Calculated properties

When a Nb atom (bonded to 5 Cl, and to O of the surface) of intact adsorbed NbCl5 on trimethylsilylated α-cristobalite SiO2(101) (2.4 OSiMe3/nm², 2.4 OH/nm²) (surface coverage 0.61 nm⁻²) is calculated with r2SCAN on r2SCAN+rVV10 geometries (remark: one of several forms of this termination), the net Bader charge of the niobium atom in the ground state is 2.42 e.
When the removal of one surface atom as SiF4(g) on rearranged bare-surface C54-TiSi2(001) with 30.6 F atoms per nm² adsorbed (1.57 nm² supercell) is calculated with RPBE//r2SCAN+rVV10 (remark: not checked against measurements; a rebuilt layer, which a real surface needn't reach; an upper bound), the energy required for removal at the least strongly held site found, any ligands being taken from the surface is -1.12 eV.
We ran rev-vdW-DF2//r2SCAN+rVV10 on the reaction Al* + 3 F* + C2H6(g) → Al vacancy + AlF2(C2H5)(g) + HF(g) at a top Al atom (originally bonded to 5 F) on α-AlF3 (11-20) (1.39 nm² supercell) (remark: r2SCAN+rVV10 missed its lab check on which materials etch) and found that its ΔE_overall per atom removed is 5.28 eV.
We ran ωB97M-V/C-PCM//B3LYP-D4 on aqueous H3O⁺-assisted hydrolysis of the B-N bond of the B(NH2)2-NHB(NH2)2 cluster, a model of boron nitride (with 3 extra explicit water molecules and 1 M etchant, via an associative route) (remark: this method missed its lab check; the change with temperature is unreliable; probably overstates the barrier, as another protonated group would leave first) and found that its log10 of the Eyring rate constant per bond (s⁻¹) at 80 °C and 1 M etchant is 4.5 and its log10 of the Eyring rate constant per bond (s⁻¹) at 160 °C and 1 M etchant is 5.9.
When the band of the C-H stretch of CH3 bonded to N (the higher in wavenumber of 2 such; 4 modes per cell) at the reacting site after the step Hf(NMe2)4 → Hf(NMe2)3* + NMe2* on Ir(111) with no preadsorbed species (1.0 nm² surface cell) is calculated with r2SCAN+rVV10 (remark: the product may have lower forms), the d_avg of the bonds involved in the stretching mode is 1.099 angstrom and the longitudinal interatomic force constant (Cartesian IFC) of the bond is 27.9 eV/Å².
We ran rev-vdW-DF2 with HSE06 band edges on Mn_i in galena (PbS) (No. 225) (atoms exchanged with reservoirs of the pure elements) (remark: a lower state may be missing; not checked against measurements) and found that its formation energy for EF in the middle of the band gap is 0.85 eV and its equilibrium charge state for a mid-gap Fermi level is 2 e.
We ran HSE06 on r2SCAN geometries on an O atom (bonded to 3 In; 3.07 Å from the defect) at an O vacancy holding one H (charge -1; as H on metal; the missing O was bonded to 4 In; nearest metals In at 1.9 Å, In at 1.9 Å, In at 2.2 Å, In at 2.7 Å and In at 3.9 Å) in amorphous multicomponent oxide with In, Ga and Zn cations in a mole ratio of 4:1:1 (remark: such values missed their lab check; a learned potential made the glass; it may ionize in a larger cell; metals trap two of the electrons, and in HSE06 such forms are almost never as stable as charge +1) and found that its ¹⁷O NMR quadrupolar coupling parameter C_Q is 5.58 MHz.
We ran r2SCAN with semicore states on an In atom (bonded to 6 O at 2.12 to 2.32 Å) in amorphous In-Ga oxide (In:Ga = 1:1) (defect-free, quenched sample 8) (remark: such values missed their lab check, which had only other elements; a learned potential made the glass) and found that its quadrupole coupling constant C_Q of ¹¹⁵In is 207 MHz.
When gaseous WCl2Br3 (name: tribromodichlorotungsten) is calculated with binary-encounter-Bethe (BEB) theory on Hartree-Fock orbitals with an ωB97M-V threshold (remark: not checked against measurements; its ionization threshold is unsure), the 10 eV total electron ionisation (EI) cross-section is 0.110 Å², the 12 eV total electron ionisation (EI) cross-section is 0.556 Å² and the 15 eV total electron ionisation (EI) cross-section is 3.03 Å².
When the etch step (*N)ZrF3 + HF(g) → *NH + ZrF4(g) (HF breaking the last Zr-N back bond; once the site has reacted with 2 HF; Zr in place of the reacting Si atom; the site also has a dative bond to *NH2) on β-Si3N4(0001) with 6.0 NH2 and 6.0 NH per nm² (1.50 nm² cell) is calculated with RPBE//r2SCAN+rVV10 (remark: not checked against measurements), the pre-reaction adsorption energy (negative = favorable) is -0.55 eV.
We ran DFT-r2SCAN on an O atom (bonded to 2 In and 2 Ga; 3.55 Å from the defect) at an O vacancy holding one H (charge +1; as H on metal; the missing O was bonded to 2 In, 1 Ga and 1 Zn; nearest metals Zn at 2.0 Å, In at 2.2 Å, In at 2.3 Å, Ga at 2.5 Å and In at 3.3 Å) in amorphous multicomponent oxide with In, Ga and Zn cations in a mole ratio of 1:2:1 (remark: not checked against measurements; a learned potential made the glass; without the cell's charged background, about 0.2 eV higher per unit of positive charge; with the core hole its sign may differ) and found that its initial-state oxygen 1s core-electron binding energy minus its mean value in the film without defects is 0.20 eV and its initial-state O 1s core-level binding energy shift relative to the same atom in the defect-free structure is 0.07 eV.
We ran HSE06 ΔSCF on an O atom (bonded to 1 H at 1.00 Å and 2 Ge at 1.81 to 2.06 Å; bonded to the added H; 1.9 Å into the amorphous GeO2 from the interface) at interstitial H (charge -1; 1.0 Å into the amorphous GeO2 from the interface) in a stack of (001)Ge/GeO2 structure (remark: atoms' shifts narrowly missed their lab check; one small model of the interface; includes a wider rearrangement of the stack; atoms move off their sites; the H stays a proton, with its electrons on the stack's own atoms) and found that its O 1s core-level shift (CLS) referenced to the same atom in the defect-free cell is 0.58 eV.
We ran r2SCAN+rVV10 on HCOOH adsorbed at a hydroxylated wurtzite ZnO(0001) surface bearing 5.6 OH in bridging sites per nm² (adsorbed as the whole molecule, 0.92 per square nanometre) (remark: the slab has an unscreened polarization field; at best metastable, as a reacted form is lower in r2SCAN+rVV10; a bond of the surface opens) and found that its surface deformation energy is 2.04 eV, its distortion energy of the adsorbate, E_dist,ads is 1.91 eV, its interaction energy of adsorbate and substrate frozen in their adsorbed geometries is -5.43 eV, its nonlocal dispersion contribution to the adsorption energy is -0.22 eV, its ZPE change on adsorption is 0.09 eV and its highest harmonic ν̃ of the adsorbate is 3008 cm⁻¹.
We ran HSE06 on r2SCAN geometries on a Zn atom (bonded to 4 O; to 5 O without the defect; 3.54 Å from the defect) at an O vacancy holding one H (charge +1; as H on metal; the missing O was bonded to 1 In and 3 Zn; nearest metals Zn at 1.9 Å, Zn at 2.0 Å, In at 2.3 Å, Zn at 2.6 Å and Zn at 3.4 Å) in amorphous indium zinc oxide with an atomic In:Zn ratio of 1:2 (remark: such values missed their lab check; a learned potential made the glass) and found that its ⁶⁷Zn quadrupolar coupling constant C_Q is -24.4 MHz.
We ran LAK ΔSCF on r2SCAN geometries on a Zn atom (with a share of the trapped electrons; neighbours O at 1.97, 1.98 and 2.12 Å; nearest metal Zn at 2.49 Å; 1.86 Å from the defect) at an O vacancy (charge 0; the missing O was bonded to 1 Ga and 3 Zn; nearest metals Zn at 1.4 Å, Zn at 1.8 Å, Zn at 1.9 Å, Ga at 3.0 Å and Zn at 3.4 Å) in amorphous gallium zinc oxide with an atomic Ga:Zn ratio of 1:5 (remark: not checked against measurements; a learned potential made the glass; includes a lasting rearrangement of the glass) and found that its core-electron binding energy shift ΔCEBE of Zn 2p from the Zn mean in the defect-free film is -0.16 eV.
When substitutional Cl at the O site in a-InGaZnO with In:Ga:Zn = 4:2:3 is calculated with DD-PBE0 (remark: a learned potential made the glass; not checked against measurements; a lower hop is often missed; one hop doesn't show how mobile it is), the σ over sites of the minimum single-hop migration barrier, Cl at q = +1 is 0.52 eV.
We ran r2SCAN molecular dynamics on the recoil ejection of N from the surface of free monolayer of h-BN (kick 50° from the outward normal at a random open azimuth to the N atom, which has 3 N-B bonds to the surface and is outermost, 4.06 nm² cell at 0 K, one trajectory after a recoil of 21.58 eV) and found that its kinetic energy of N along the surface normal at t = 5.01 fs is 8.84 eV, its kinetic energy of N along the surface normal at t = 9.82 fs is 7.81 eV, its kinetic energy of N along the surface normal at t = 14.78 fs is 6.24 eV, its kinetic energy of N along the surface normal at t = 20.58 fs is 4.45 eV, its kinetic energy of N along the surface normal at t = 27.78 fs is 2.63 eV and its kinetic energy of N along the surface normal at t = 37.45 fs is 1.41 eV.
We ran ωB97M(2) with measured sublimation enthalpies and rev-vdW-DF2's formation energy of the solid on the reaction Ru(tmm)(CO)3(g) + AlH(CH3)2(g) → RuAl(s) + 2 CH3CCH(g) + 3 CO(g) + 5/2 H2(g) (tmm: trimethylenemethane) (remark: the same calculation in ωB97M-V missed its lab check) and found that its reaction enthalpy ΔH at T = 298 K is 3.73 eV.
We ran r2SCAN+rVV10 on the W/o-ZrO2/W stack in short circuit ((001)-oriented Pca2_1 film, (110)-oriented metal) (8 cation planes thick, bcc W strained to fit the film, abrupt single-domain model, polarization counted from cubic fluorite, with 1/2 O removed and 1/2 F added for each outermost cation at its top interface, polarized toward the top interface, planes counted from the interface that the polarization points away from) (remark: not checked against measurements) and found that its out-of-plane polar displacement of cations relative to anions in cation layer 2 is 0.26 angstrom, its out-of-plane polar displacement of cations relative to anions in cation layer 3 is 0.28 angstrom, its out-of-plane polar displacement of cations relative to anions in cation layer 4 is 0.29 angstrom, its out-of-plane polar displacement of cations relative to anions in cation layer 5 is 0.29 angstrom, its out-of-plane polar displacement of cations relative to anions in cation layer 6 is 0.30 angstrom and its out-of-plane polar displacement of cations relative to anions in cation layer 7 is 0.29 angstrom.
When Ge_Mo in 2H-MoTe2 (No. 194) is calculated with DFT-HSE06, the most positive thermodynamically stable charge state is 1 e.
When Tc on Zr's site in monoclinic ZrO2 (P21/c) (charge 0, spin 3/2, about C1 symmetry, nucleus: O with 1 Tc at 2.12 Å and 3 Zr at 2.16 to 2.29 Å, 2.12 Å from the atom with the most spin) is calculated with DD-PBE0 on HSE06 geometries, the ¹⁷O isotropic hyperfine coupling constant is -3.29 MHz, the ¹⁷O anisotropic HFCC A_aniso (A∥ = A_iso + 2A_aniso) is 1.88 MHz, the ¹⁷O quadrupole coupling constant is -1.92 MHz and the site spin magnetisation (Voronoi-cell integration) is 0.061 electrons.
We ran HSE06 on r2SCAN+rVV10 geometries on monoclinic (P21/c) HfO2 with Ca on 6.25% of the cation sites and Nb on 12.5% of the cation sites (stress-free, one quasi-random Hf26Nb4Ca2O64 cell) (remark: not checked against measurements) and found that its total energy relative to the ferroelectric orthorhombic phase (Pca21) is -83.2 meV per formula unit.
We ran HISS + one-dimensional multiphonon theory with HSE06 coupling on V_O in cubic Sc2O3 (net magnetization 1 μB (q = +1), 0 μB (q = 0)) (remark: other routes probably dominate; such values missed their lab check badly, and real capture can be far faster) and found that its σn (direct multiphonon, 300 K, q = +1) is 1.5e-16 cm².
We ran r2SCAN+rVV10 on K/Ta co-substituted Sr4Ti3O10 (Ruddlesden-Popper phase, 2 K replacing Sr and 2 Ta replacing Ti in 2 f.u.) (minimum-energy arrangement found, unstressed, space group C2, Ruddlesden-Popper parent axes a ≤ b) (remark: this method missed its lab check; the Ruddlesden-Popper cell can't hold tilts that may lower it; the cell is polar, so this may be a frozen ferroelectric's response) and found that its soft phonon frequency for polarization along a is 105 cm⁻¹, its soft-mode frequency (E ∥ b) is 111 cm⁻¹, its soft-mode frequency ωs in the c direction is 130 cm⁻¹, its soft-mode share of the a-axis lattice permittivity is 0.25, its ratio of the soft-mode dielectric strength to the ionic permittivity along b is 0.44 and its soft-mode dielectric strength normalised to the sum over all polar phonons (E ∥ c) is 0.21.
We ran r2SCAN+rVV10//rev-vdW-DF2 on NH3 adsorbed on Ru(10-15) precovered with 1.8 (EtCp) per nm² (1.69 nm² cell) (remark: the same calculation in rev-vdW-DF2 missed its lab check on clean surfaces) and found that its adsorption energy, with more negative values meaning stronger binding is -1.09 eV.
We ran TASK on interstitial oxygen near the interface between amorphous HfO2 and the underlying amorphous InGaZn4O7 (site in a-InGaZn4O7 at 4.0 Å from interface no. 2, bound to 1 O in the +2 state and to 4 Zn in the -2 state) (remark: one site in one model; the glass itself may hold the carrier; the same calculation in HSE06 missed its lab check) and found that its trap energy ET − EV for the 0/-2 transition, with respect to the a-InGaZn4O7 valence band is 0.68 eV.
We ran RPBE//rev-vdW-DF2 on the surface reaction N2H4(ads) → 2 NH2(ads) on Mo(110) with C6H6 preadsorbed at a coverage of 1.1 nm⁻² (supercell area of 1.75 nm²) (remark: any barrier to entering the layer is left out) and found that its energy of the activated complex relative to the reactant in the gas phase is -0.27 eV.
We ran DFT-HSE06 on the (C_N–P_Si) defect complex in sinoite (Si2N2O) (most favourable atomic arrangement for each defect charge) (remark: its two charges lie on unlike sites or axes; not checked against measurements) and found that its charge-state transition level (+/0) referenced to the VBM is 1.40 eV, its dε(+1/0)/dP, referenced to the VBM is 7 meV/GPa and its pressure derivative of the (+1/0) level depth below the conduction-band minimum is 51 meV/GPa.
When a Zn atom (bonded to 4 O; 3.68 Å from the defect) at interstitial H (charge -1; as a hydroxyl; nearest metals In at 2.6 Å, Ga at 2.6 Å, In at 2.6 Å, In at 2.6 Å and Ga at 2.9 Å) in amorphous multicomponent oxide with In, Ga and Zn cations in a mole ratio of 3:2:1 is calculated with DFT-r2SCAN (remark: not checked against measurements; a learned potential made the glass; it may ionize in a larger cell; metals trap two of the electrons, and in HSE06 such forms are almost never as stable as charge +1; without the cell's charged background, about 0.2 eV higher per unit of positive charge; with the core hole its sign may differ), the initial-state zinc 1s core-electron binding energy minus its mean value in the film without defects is 0.33 eV and the initial-state Zn 1s core-level binding energy shift relative to the same atom in the defect-free structure is 0.03 eV.
We ran DFT-r2SCAN on VAl3 (No. 139) (D0₂₂, (001)[110] shear, other stress components relaxed) (remark: run without spin, though a magnetic state lies lower at the highest stress) and found that its V-Al bond length (most elongated bond of this type) under a shear strain of 17.5% is 3.026 angstrom.
When the reaction La-O + H2 → La-H + H-O of one molecule with one La-O bond in amorphous LaAlO3 (at one 2.79 Å bond picked for a low transition state, with the attacked La bonded to 6 O, and the leaving O to 4 La at angles of 87°, 127° and 130° to the bond) is calculated with r2SCAN+rVV10 (remark: a learned potential made the glass), the ZPE correction to the energy of the unreacted molecule next to the bond (relative to the free gas and bare glass) is 0.11 eV.
When vanadium (V, which isn't a vacancy) on Si's site in 3C-SiC (F-43m) (net spin 0 μB at charge +1 and 1 μB at charge 0) is calculated with DD-r2SCAN, the ΔQ (+1/0) is 0.59 amu^½ Å and the largest single-atom relaxation between charge states +1 and 0 is 0.05 angstrom.